With r²SCAN on r²SCAN+rVV10 geometries, we obtain for reacted AlMe3 (split into C2H6AlBr (with Br from the slab, with no bond to the surface) and CH3 (on Si)) on Si(100)-(2×1), with one Br on each dimer atom (coverage 0.85 per nm²) (remark: other products may be lower) a vacuum-level shift upon adsorption (vs. the adsorbate-free surface) of -0.06 eV. With ωB97M-V//ωB97X-D3(BJ), we obtain for gaseous CuF(hfac) (name: fluoro(hexafluoroacetylacetonato)copper) a Cu 3d AO contribution to the excess-electron MO (optimized anion) of 68 %, a Cu 4s AO contribution to the excess-electron MO (optimized anion) of 14 %, an O 2p AO contribution to the excess-electron MO (optimized anion) of 8 %, a F 2p AO contribution to the excess-electron MO (optimized anion) of 6 % and a root-mean-square radius of the excess electron's orbital at the optimized anion geometry of 1.3 Å. With DFT-HSE06, we obtain for Ga on Al's site next to S on N's site in wurtzite AlN in P63mc (in its lowest form at each charge) (remark: not checked against measurements) a (0/-1) charge transition level above the VBM at -1.5% hydrostatic volume change of 5.333 eV, a (0/-1) charge transition level above the VBM at +1.5% hydrostatic volume change of 5.196 eV, a thermodynamic transition level ε(0/-1) relative to the valence band maximum under -2% biaxial strain in the (001) plane of 5.523 eV, a thermodynamic transition level ε(0/-1) relative to the valence band maximum under +2% biaxial strain in the (001) plane of 4.963 eV, a defect level E(0/-1) − Ev in the most stable orientation, uniaxially stressed along [100] to -1% strain of 5.320 eV and a defect level E(0/-1) − Ev in the most stable orientation, uniaxially stressed along [100] to +1% strain of 5.213 eV. With BEEF-vdW on rev-vdW-DF2 geometries, we obtain for an ordered monolayer of the carboxylic acid C13H23F3O2 (R-COOH → RCOO* + H*, R = 12,12,12-trifluorododecyl, H* on a surface anion) on adsorbate-free monoclinic ZrO2(-111) surface (4.51 molecules per nm², 2 per cell) (remark: this kind of calculation missed its lab check; such changes were mostly too negative) a work function change upon coating (vacuum level shift, no band bending) of 1.58 eV. With rev-vdW-DF2, we obtain for H2O2* decomposition to 2 OH* on the (111) surface of rhodium already carrying 1.9 cyclopentadienyl (Cp) groups per square nanometer (1.57 nm² cell) a d(O–O) at the saddle point for the bond being cleaved of 1.62 Å, an imaginary frequency of the transition state (magnitude, rigid slab) of 325 cm⁻¹, a Bader charge on the adsorbate in the transition state (net) of -0.21 e and a ZPVE correction to the forward barrier height of -0.03 eV. Calculations on the band of the antisymmetric C-H stretch of CH3 bonded to Si (6 modes per cell) at the reacting site before the step O-SiMe3* + Sn(NMe2)4 → O-Sn(NMe2)3* + SiMe3(NMe2) (earlier: SiMe3(NMe2) binds at O-H and loses NMe2 as HNMe2) on SiO2(101) (α-cristobalite, 4.9 single silanols/nm²) (1.6 nm² cell) with DFT-PBEsol yield an avg. bond length (stretching bonds) of 1.104 Å. With binary-encounter-Bethe (BEB) theory on G0W0 levels//ωB97X-D3(BJ), we obtain for gaseous YCl3 (name: yttrium trichloride) (remark: not checked against measurements) a maximum total ionisation cross section by electron impact of 14.6 Å² and an electron energy at the ionization cross section maximum of 68 eV. Calculations on an O atom (bonded to 1 In, 2 Ga and 1 Zn; 2.44 Å from the defect) at interstitial H (charge -1; as a hydroxyl; nearest metals Ga at 2.4 Å, In at 2.8 Å, Zn at 2.9 Å, Zn at 3.0 Å and Ga at 3.6 Å) in a-In–Ga–Zn–O with cation ratio In:Ga:Zn = 3:2:1 with HSE06 on r²SCAN geometries (remark: such values missed their lab check; a learned potential made the glass; it may ionize in a larger cell; metals trap two of the electrons, and in HSE06 such forms are almost never as stable as charge +1; includes a lasting rearrangement of the glass) yield a ¹⁷O NMR quadrupolar coupling parameter C_Q of 2.34 MHz. With rev-vdW-DF2, we obtain for SiHI3 on the Mo/Si-terminated (110) surface of tetragonal MoSi2 (remark: some starts fell apart, so it may be short-lived) a change in zero-point energy upon adsorption of 0 eV, a Bader net charge Q_ads of -0.59 e, a change in work function due to adsorption of one adsorbate per 1.25 nm² of 0.18 eV and a highest harmonic vibrational frequency of the adsorbate of 2052 cm⁻¹. With r²SCAN+rVV10, we obtain for the short-circuited TiN(111)/wz-Al0.67Sc0.33N(0001)/TiN(111) heterostructure with each electrode terminated by its Ti plane (8 cation planes thick, ordered alloy with zigzag chains of the rarer cation, rock-salt TiN strained to fit the film, abrupt single-domain model, with Ru in place of the metal of the electrode's first plane at its top interface, polarized away from the top interface, at the interface that the polarization points toward) (remark: not checked against measurements; the electrode is strained by up to 5.6%; an electrode reconstructed) an areal density of Sc(film)–Ti(electrode) contacts of 25.3 per nm², a shortest contact distance between film Sc and electrode Ti atoms of 2.79 Å, a mean separation of film Sc and electrode Ti atoms in contact across the interface of 3.67 Å, an areal density of Al(film)–Ti(electrode) contacts of 21.7 per nm², a shortest contact distance between film Al and electrode Ti atoms of 2.95 Å and a mean separation of film Al and electrode Ti atoms in contact across the interface of 2.98 Å. With optB88-vdW//rev-vdW-DF2, we obtain for the reaction IrCl(CO)3* → IrCl(CO)2* + CO* on Ir(111) precovered with 3.9 C2H5 per nm² (1.03 nm² cell) (remark: the same calculation in rev-vdW-DF2 missed its lab check on clean surfaces' barriers; the layer rearranges into a higher form than its reference, and a lower one may exist; an adsorbed state may be short-lived; it may split as it lands) a transition-state energy relative to the adsorbed reactant of 0.34 eV. Calculations on GaN in F-43m (in tension along [110], other stresses relaxed) with DFT-r2SCAN (remark: on a k-mesh that may miss the band edges) yield a computed band gap at 12.5% tensile strain of 1.32 eV, a computed band gap at 15% tensile strain of 1.20 eV, a computed band gap at 17.5% tensile strain of 1.09 eV, a computed band gap at 20% tensile strain of 1.00 eV, a computed band gap at 22.5% tensile strain of 0.92 eV and a computed band gap at 25% tensile strain of 0.86 eV. Calculations on bismuth interstitial in amorphous W2C (relaxed from the largest voids, mean over sites) with RPBE on r²SCAN geometries (remark: the same calculation in r2SCAN missed its lab check; a learned potential made the glass; an estimate, as the glass settled further at some sites; other atoms move most in some hops; single hops understate the barrier to diffusion) yield an insertion energy at the transition state of the easiest hop, with respect to bulk Bi of 5.98 eV. Calculations on the gas-to-solid reaction forming one WSi2(s) from W(CH3)6(g) and 8/3 Si3H8(g), with 6 SiH3CH3(g) and 5/3 H2(g) as by-products with CCSD(T) with measured sublimation enthalpies and rev-vdW-DF2's formation energy of the solid yield a ΔHr at 298 K of -8.46 eV. With r²SCAN on r²SCAN+rVV10 geometries, we obtain for a vacuum-separated ZrO2 (001) slab containing 6 cation planes and constructed from the non-centrosymmetric orthorhombic structure (space group Pca2_1) (polar axis c, 1×2 cell, with 2 × (OH⁻ added on the positive face and H⁺ added on the negative face), doped with 1 Ce for Zr per 53 Å² cell, dopants in the outermost cation layer at the polarization's negative face) (remark: not checked against measurements; sensitive to the arrangement of H) a doping-induced change in the vacuum level difference (positive polar surface minus negative polar surface) of -0.57 eV. With r²SCAN on HSE06 geometries, we obtain for the Zr_Al–Ge_Al pair in α-Al2O3 (charge -1, spin 1/2, about C3 symmetry, nucleus: O with 4 Al at 1.81 to 2.02 Å, 4.2 Å from the atom with the most spin, mean of 3 alike) (remark: in a test radical the isotropic part was over 25% off the all-electron value) an a_iso(¹⁷O) of -4.27 MHz and an anisotropic ¹⁷O hyperfine coupling constant b (A∥ = a + 2b) of -0.49 MHz. Calculations on the reaction CH3* + H* → CH4(g) (recombinative desorption) at a threefold atom at the trench's edge and the dimer atom that it bears (In-CH3 and As-H) on otherwise clean InAs(001)-β2(2×4) (2.96 nm² cell) with rev-vdW-DF2//r²SCAN+rVV10 (remark: r2SCAN+rVV10 missed its lab check on barriers; a higher saddle may lie on the way) yield a reaction barrier of 1.53 eV and an activation energy of the reverse reaction starting from the adsorbed products of 2.19 eV. Calculations on an H that isn't a hydroxyl's at interstitial H (charge 0; with a neutral H atom or a hole on O) in a-Ga-Zn-O (cation ratio Ga:Zn = 5:1) with HSE06 on r²SCAN geometries (remark: a learned potential made the glass; such forms are almost never the stable ones) yield a mean ¹H Fermi contact hyperfine coupling across 6 sites of 1175 MHz, an A_iso(¹H) (min. of 6 sites) of 1108 MHz, a maximum isotropic hfc constant for ¹H (6 sites) of 1264 MHz and a SD (1σ) of ¹H a_iso over 6 sites of 59 MHz. Calculations on strontium- and germanium-codoped wurtzite GaN, with 4.17% and 4.17% of cation sites occupied, respectively (stress-free, one quasi-random Ga44Sr2Ge2N48 cell) with r²SCAN+rVV10 yield a mean Z*⊥(Ga), perpendicular to c of 2.65 e, a mean c-axis Born effective charge of Ga of 2.78 e, a mean Z*⊥(Sr), perpendicular to c of 2.30 e, a mean c-axis Born effective charge of Sr of 2.40 e, a mean Z*⊥(Ge), perpendicular to c of 3.10 e and a mean c-axis Born effective charge of Ge of 3.22 e. With HSE06 on r²SCAN geometries, we obtain for an O atom (bonded to 1 Ga and 2 Zn; 2.95 Å from the defect) at an O vacancy holding two H (charge 0; as two H on metals; the missing O was bonded to 2 Ga and 1 Zn; nearest metals Ga at 1.7 Å, Ga at 2.9 Å, Ga at 3.1 Å, Zn at 3.6 Å and Ga at 3.7 Å) in a-Ga-Zn-O (cation ratio Ga:Zn = 1:1) (remark: such values missed their lab check; a learned potential made the glass; includes a lasting rearrangement of the glass) a ¹⁷O NMR quadrupolar coupling parameter C_Q of 5.36 MHz. Calculations on an O atom (bonded to 1 In, 1 Ga and 1 Zn; 2.73 Å from the defect) at an O vacancy (charge 0; the missing O was bonded to 3 In; nearest metals In at 1.4 Å, In at 2.1 Å, In at 2.2 Å, Ga at 3.1 Å and Zn at 3.3 Å) in a-In–Ga–Zn–O with cation ratio In:Ga:Zn = 2:3:1 with DFT-r2SCAN (remark: not checked against measurements; a learned potential made the glass; with the core hole its sign may differ) yield an O 1s binding energy shift without final-state effects, relative to the O average in the defect-free film of -0.33 eV and an initial-state ΔBE(O 1s) vs. the same atom without the defect of 0.32 eV. With r²SCAN+rVV10, we obtain for a gain peak (mostly the symmetric C-H stretch of CH3 bonded to Sn) in the infrared difference spectrum (after less before, reacting groups only, field normal to the surface, 20 cm-1 line width) of the step O-SnMe3* + H2O → O-SnMe2(OH)* + CH4 (earlier: SnMe4 binds at O-H and loses Me as CH4) on amorphous InGaZnO4 with 6.9 OH per nm² (1.2 nm² cell) (remark: not checked against measurements; one small patch, and a learned potential made the glass; the product may have lower forms) an IR intensity gain per cell, expressed as a single line of equal peak height of 1.7 km/mol. Calculations on AlHF on the Al-terminated (10-11) surface of Ni2Al3 with rev-vdW-DF2 yield a Bader net charge Q_ads of -0.60 e, a change in work function due to adsorption of one adsorbate per 1.21 nm² of 0.78 eV and a highest harmonic vibrational frequency of the adsorbate of 1434 cm⁻¹. Calculations on one Pb atom on suspended single-layer 1H-MoSe2 with a vacancy cluster of one Mo plus its six nearest-neighbour Se atoms with rev-vdW-DF2 on r²SCAN+rVV10 geometries (remark: the same calculation in r2SCAN+rVV10 missed its lab check; the empty opening is metastable) yield an energy of the most strongly bound site measured from the adatom state on the pristine sheet of -5.18 eV. With DFT-r2SCAN, we obtain for an O atom (bonded to 2 In, 1 Ga and 1 Zn; to 1 In, 1 Ga and 1 Zn without the defect; 3.76 Å from the defect) at interstitial H (charge -1; as a hydroxyl; nearest metals Ga at 2.3 Å, Zn at 2.6 Å, Ga at 2.6 Å, In at 2.8 Å and In at 2.8 Å) in amorphous In-Ga-Zn oxide (In:Ga:Zn = 2:1:3) (remark: such values missed their lab check; a learned potential made the glass; metals trap two of the electrons, and in HSE06 such forms are almost never as stable as charge +1; includes a lasting rearrangement of the glass) a ¹⁷O NMR quadrupolar coupling parameter C_Q of 1.23 MHz and an asymmetry ηQ of the quadrupole coupling tensor of 0.78. Calculations on an O atom (neighbours Ga at 1.96 Å (which has 5 O), In at 2.15 Å (5 O), In at 2.21 Å (4 O), In at 2.31 Å (6 O); 2.65 Å from the defect) at an O vacancy holding one H (charge +1; as H on metal; the missing O was bonded to 2 In and 1 Ga; nearest metals Ga at 1.7 Å, In at 2.2 Å, In at 2.3 Å, In at 3.6 Å and In at 3.7 Å) in a-In-Ga-O (cation ratio In:Ga = 1:1) with LAK on r²SCAN geometries (remark: such values missed their lab check; a learned potential made the glass) yield a ¹⁷O NMR quadrupolar coupling parameter C_Q of -2.57 MHz and an asymmetry ηQ of the quadrupole coupling tensor of 0.74. With r²SCAN on HSE06 geometries, we obtain for Zn on Y's site in cubic Y2O3 in Ia-3 (charge -2, spin 1/2, on the Y site with 6 O at a mean 2.28 Å, about C1 symmetry, nucleus: Y with 6 O at 2.25 to 2.35 Å, 3.17 Å from the atom with the most spin) (remark: this charge is never the stable one; the isotropic part lacks core polarization) a ⁸⁹Y Fermi contact coupling a_iso of -17.5 MHz and an anisotropic ⁸⁹Y hyperfine parameter b (A∥ = a + 2b) of -2.42 MHz. Calculations on YCoSi2 in Cmcm ((010) top surface, current in that plane and perpendicular to [001], single crystal with fully diffuse surfaces) with r²SCAN + a Boltzmann size-effect model (remark: not checked against measurements; its bulk resistivity comes from a calculation that missed its lab check) yield an electrical resistivity at T = 295 K for a square cross-section interconnect line with 5 nm width of 40.5 μΩ cm, an electrical resistivity at T = 295 K for a square cross-section interconnect line with 10 nm width of 29.8 μΩ cm and an electrical resistivity at T = 295 K for a square cross-section interconnect line with 20 nm width of 24.7 μΩ cm. With DFT-r2SCAN, we obtain for an O atom (bonded to 1 In and 2 Ga; 3.45 Å from the defect) at an O vacancy holding one H (charge +1; as H on metal; the missing O was bonded to 1 In and 2 Ga; nearest metals Ga at 1.7 Å, Ga at 1.8 Å, In at 2.6 Å, Ga at 3.3 Å and In at 3.7 Å) in a-In-Ga-O (cation ratio In:Ga = 1:5) (remark: such values missed their lab check; a learned potential made the glass) a ¹⁷O NMR quadrupolar coupling parameter C_Q of 3.69 MHz and an asymmetry ηQ of the quadrupole coupling tensor of 0.81. With rev-vdW-DF2, we obtain for the reaction Ru(EtCp)(dmpd)* → Ru(dmpd)* + (EtCp)* on Ru(0001) precovered with 7.5 NH per nm² (1.59 nm² cell, dmpd: 2,4-dimethylpentadienyl) (remark: this method missed its lab check on clean surfaces' barriers; the layer has a lower arrangement that the search missed; DFT didn't follow the whole path; it binds differently on the clean surface; the clean surface's value is doubtful) a ΔETS relative to the clean surface (gas-phase reference for both) of 1.47 eV. With PBE0-D3(BJ)//ωB97X-D3(BJ), we obtain for the gas-phase dissociative electron attachment e⁻ + Te(NH2)(OtBu) → Te(NH2)⁻ + OtBu (remark: not checked against measurements) a thermochemical reaction threshold ΔE(0 K) of 0.75 eV. With LC-ωPBE-D3(BJ)/SMD//B3LYP-D4 with no outer waters, we obtain for the aqueous conversion of [Sr(C3H2O4)(H2O)7] (square antiprismatic, singlet, ligand bound by 1 carboxyl O) to [Sr(C3H2O4)(H2O)6] (square antiprismatic, singlet, ligand bound by 2 carboxyl O) (balanced by liquid water; ligand, in any protonation state: malonate) (remark: not checked against measurements) a ΔG° at 25 °C of -3.9 kJ mol⁻¹.